With DFT-HSE06, we obtain for a complex of a vacant boron site and a carbon-on-nitrogen substitution in h-boron nitride [P63/mmc, No. 194] (at the measured lattice, charge -1, spin 1/2, about C1 symmetry, nucleus: B with 2 N at 1.40 to 1.45 Å and 1 C at 1.56 Å, 1.56 Å from the atom with the most spin) (remark: a lower, rearranged state exists) a CQ(¹¹B) of 3.99 MHz, a quadrupole asymmetry parameter of 0.19, an atomic spin population (Voronoi partitioning) of 0.070 electrons, a l = 0 projected spin population in the atom's PAW sphere of -0.002 electrons and a p-orbital spin population in the atom's PAW sphere of 0.023 electrons.